Calculated properties

[PET-OMat-S (machine-learned potential)] Cr₃Te₄ in C2/m, #12: volume = 24.9 Å³ per atom
[rev-vdW-DF2] chromium thiochloride (CrSCl) in Pmmn, #59, +1% biaxial strain in the (001) plane, other dimensions held (remark: doubtful: the gap is so narrow that the bands may be inverted): hole mass (harmonic mean over directions) = 0.381 m_e